Simulation summary

LAK on r²SCAN geometries predicts that an O atom (bonded to 2 In, 1 Ga and 1 Zn; 3.44 Å from the defect) at interstitial H (charge -1; as a hydroxyl; nearest metals Zn at 2.3 Å, In at 2.5 Å, In at 2.6 Å, In at 2.7 Å and In at 2.9 Å) in InGaZnO4 quenched into the amorphous state at 270 K ps⁻¹ (remark: such values missed their lab check; a learned potential made the glass; metals trap two of the electrons, and in HSE06 such forms are almost never as stable as charge +1) has a ¹⁷O quadrupolar coupling constant C_Q of 4.69 MHz.